First-principles data

Crystal	System	Functional	Remark	Relative enthalpy ΔH at 298 K (isolated reactants taken as zero) [kJ/mol]
post-reaction adduct of the vapor-phase protonolysis Sb(N(CH3)2)3 + N2H4 → Sb(N(CH3)2)2(NH2NH) + HN(CH3)2	singlet	PBE0-D3(BJ)//ωB97X-D3(BJ)	not checked against measurements	-26.5
intermediate in the gas-phase ligand-exchange reaction Ti(CH3)Cl3 + AlH(CH3)2 → TiH(CH3)Cl2 + Al(CH3)2Cl	singlet, with both the old and the new bonds	r2SCAN-D4//ωB97X-D3(BJ)	not checked against measurements	-88.4
intermediate in the gas-phase ligand-exchange reaction MoH(O)2Br + BH3 → MoH2(O)2 + BH2Br	singlet, with both the old and the new bonds	ωB97M-V//ωB97X-D3(BJ)	not checked against measurements	-77.7
pre-reaction complex of the gas-phase oxidative addition Ru(CH2CHCH2)2 + N2H4 → Ru(CH2CHCH2)2(NH2)2	singlet	PBE0-D3(BJ)//ωB97X-D3(BJ)	not checked against measurements	-104.8
intermediate of the gas-phase ligand exchange NbH3Cp2 + AlCl3 → NbH3CpCl + AlCpCl2	singlet, with both the old and the new bonds	r2SCAN-D4//ωB97X-D3(BJ)	not checked against measurements	25.3
reactant complex of the gas-phase oxidative addition Ru(CH3)Cp(CO) + H2O → RuH(CH3)Cp(OH)(CO)	singlet	PBE0-D3(BJ)//ωB97X-D3(BJ)	not checked against measurements	-61.1
pre-reaction complex of the gas-phase oxidative addition Mo(CH2CHCHCH2)2 + SiH2Cl2 → MoH(CH2CHCHCH2)2(SiHCl2)	triplet	ωB97M-V//ωB97X-D3(BJ)	not checked against measurements	-22.6
the reactant complex of the gas-phase ligand exchange Hf(CH3)3F + Al(CH3)3 → Hf(CH3)4 + Al(CH3)2F	singlet	r2SCAN-D4//ωB97X-D3(BJ)	not checked against measurements	-75.2
post-reaction adduct of the vapor-phase protonolysis Ti(CH3CH(CH3)O)4 + HCOOH → Ti(CH3CH(CH3)O)3(HCOO) + CH3CH(CH3)OH	singlet	PBE0-D3(BJ)//ωB97X-D3(BJ)	not checked against measurements	-68.7
the reactant complex of the gas-phase ligand exchange SiH2I2 + Al(C2H5)3 → SiH2ICH2CH3 + Al(C2H5)2I	singlet	ωB97M-V//ωB97X-D3(BJ)	not checked against measurements	-30.8
reactant complex of the gas-phase ligand exchange TiHCpCl2 + BH3 → TiH2CpCl + BH2Cl	singlet	ωB97M-V//ωB97X-D3(BJ)	not checked against measurements	-145.3
the reactant complex of the gas-phase ligand exchange Ga(CH3)3 + SiCl(CH3)3 → Ga(CH3)2Cl + Si(CH3)4	singlet	PBE0-D3(BJ)//ωB97X-D3(BJ)	not checked against measurements	-26.0
the product complex of the gas-phase ligand exchange TiHI3 + AlH3 → TiH2I2 + AlH2I	singlet	ωB97M-V//ωB97X-D3(BJ)	not checked against measurements	-125.5
product complex of the gas-phase ligand exchange Rh(C2H4)2(acac) + AlCl3 → Rh(C2H4)2Cl + Al(acac)Cl2	singlet; acac: acetylacetonate	ωB97M-V//ωB97X-D3(BJ)	not checked against measurements	-188.3
the reactant complex of the gas-phase protolysis MoO(OH)2Cl2 + H2O → MoO(OH)3Cl + HCl	singlet	ωB97M-V//ωB97X-D3(BJ)	not checked against measurements	-45.4
the reactant complex of the gas-phase protolysis Ga(CH3)3 + CH3SH → Ga(CH3S)(CH3)2 + CH4	singlet	PBE0-D3(BJ)//ωB97X-D3(BJ)	not checked against measurements	-45.9